{"compound": "reaction MoH2Cp2* → MoHCp2* + H* on Si-terminated tetragonal MoSi2(112) precovered with 3.6 N(CH3)2 per nm²", "system": "1.65 nm² cell", "method": "rev-vdW-DF2", "d(Mo–H) at the transition state for the bond being cleaved [Å]": 2.15, "magnitude of the imaginary vibrational wavenumber at the saddle point, slab kept rigid [1/cm]": 914, "net charge on the adsorbate at the saddle point (Bader partitioning) [e]": 0.02, "change in forward activation energy on including zero-point energy [eV]": -0.06}